According to HSE06, orthorhombic WNbTa6C4N4 (space group Fmm2, no. 42) has a density of states within about 0.4 eV of the Fermi level of 0.348 states/eV per atom.
At the HSE06 level, W6As11Br (space group Cm) shows a density of states within about 0.4 eV of the Fermi level of 0.359 states/eV per atom.
According to rVV10, a neutral Te vacancy (3-fold site) in GeBiTe3 (space group P-1) (30-atom cell) has a density of states within about 0.4 eV of the Fermi level of 0.522 states/eV per atom.
According to PBEsol, a Pb(Al) center (3-fold site) in hexagonal SnAl5Sr5 (space group P-6m2, no. 187) (1 of 20 replaced) has a density of states within about 0.4 eV of the Fermi level of 0.386 states/eV per atom.
According to PBEsol, rhombohedral Mn3Hf2Ge (space group R-3m, no. 166) has a density of states within about 0.4 eV of the Fermi level of 1.108 states/eV per atom, a spin polarisation near the Fermi level of 29.82 % and a largest spin moment on one atom of 0.461 μB.
At the HISS level, hexagonal Ni7Pd3 (space group P-6m2, no. 187) shows a density of states within about 0.4 eV of the Fermi level of 0.297 states/eV per atom, a spin polarisation near the Fermi level of -33.44 % and a largest spin moment on one atom of 1.280 μB.
According to PBEsol, monoclinic Zn8Ir4La (space group C2/m, no. 12) has a density of states within about 0.4 eV of the Fermi level of 0.431 states/eV per atom.
According to PBEsol, ScMnGe (space group I4/mmm) has a density of states within about 0.4 eV of the Fermi level of 0.893 states/eV per atom, a spin polarisation near the Fermi level of -20.95 % and a largest spin moment on one atom of 1.880 μB.
According to HSE06, CoPt3 (space group I4/mmm) has a density of states within about 0.4 eV of the Fermi level of 0.643 states/eV per atom, a spin polarisation near the Fermi level of -42.83 % and a largest spin moment on one atom of 2.457 μB. Experimentally, CoPt3 (Cu3Au type, Pm-3m) has an ordered moment of 1.64 μB (for Co, atomically ordered).
At the r2SCAN-L level, Li9Mg2CoO3 (space group P-3m1) shows a density of states within about 0.4 eV of the Fermi level of 0.401 states/eV per atom, a spin polarisation near the Fermi level of -43.94 % and a largest spin moment on one atom of 1.716 μB.
According to r2SCAN+D3(BJ)-ATM, hexagonal ZnTi3C2 (space group P63/mmc, no. 194) has a density of states within about 0.4 eV of the Fermi level of 0.429 states/eV per atom.
At the HISS level, a Sc(Zr) center (site 2 of 4) in rhombohedral V3Zr4N7 (space group R3m, no. 160) (with 8.33% scandium) (remark: doubtful: the cell isn't fully relaxed) shows a density of states within about 0.4 eV of the Fermi level of 0.140 states/eV per atom.